Simulation summary

Compound; Space group; System; Theory; Remark; Surface energy [J/m²]
Cu4MnTe4; P-3m1; (0001) surface; r2SCAN+rVV10; -; 0.2
Ti₃C₂As; P6₃/mmc, No. 194; (202̄3)-oriented surface; GGA-PBEsol; -; 2.1
BiAlO₃; Pcca, No. 54; (100)-oriented surface; r²SCAN; -; 0.6
ZrTiB4; P6/mmm; (0001) surface; r2SCAN+rVV10; -; 4.3
rubidium tetraselenotungstate; Pnma, No. 62; (111)-oriented surface; r2SCAN+rVV10; -; 0.2
Y₁₂Cu₅Sb; Immm, No. 71; (100)-oriented surface; r²SCAN; -; 1.1
PaIr3; Pm-3m; (221) surface; r²SCAN; -; 2.5
Zr₂BN; R3̄m, No. 166; (101̄7)-oriented surface; r²SCAN; -; 2.2
Fe-langasite Sr₃Fe₃TaSi₂O₁₄; -; (202̄1)-oriented surface; r²SCAN; may be polar; 1.1
V₆ReGa; Pm3̄, No. 200; (100)-oriented surface; r²SCAN; -; 2.8
Li₃BiSiO₅; Pna2₁, No. 33; (120)-oriented surface; r²SCAN; perhaps lowered by a distortion; 0.5
La₃Si₂O; P1̄, No. 2; (101)-oriented surface; r2SCAN+rVV10; -; 0.9
YCu₂Sb₂; P4/nmm, No. 129; (102)-oriented surface; r²SCAN; perhaps lowered by a distortion; 0.4
SmFe₄Co; P6̄m2, No. 187; (303̄1)-oriented surface; r²SCAN; -; 2.0
SrSn3Se4; Pm; (11-1) surface; r2SCAN+rVV10; -; 0.4
GdNiGa₂; Cmmm, No. 65; (100)-oriented surface; r²SCAN; -; 1.5
Ba₂₄MnSi₇O₄₀; I4̄m2, No. 119; (100)-oriented surface; r²SCAN; -; 1.0
thorium titanate; C2/m, No. 12; (201̄)-oriented surface; r2SCAN+rVV10; -; 1.0
PbTb5Te4; I4/m; (001) surface; r2SCAN+rVV10; -; 0.6
La₂CCl; R3̄m, No. 166; (101̄4)-oriented surface; r²SCAN; -; 0.7
Ni₇Ir₃; C2/m, No. 12; (510)-oriented surface; r²SCAN; -; 2.1
TbNi₂Ge₂; I4/mmm, No. 139; (001)-oriented surface, nonmagnetic calculation; r²SCAN; -; 1.5
Na₃Sn; I4/mmm, No. 139; (101)-oriented surface; r²SCAN; -; 0.3
Cs₃K; P6₃/mmc, No. 194; (303̄1)-oriented surface; r2SCAN+rVV10; -; 0.1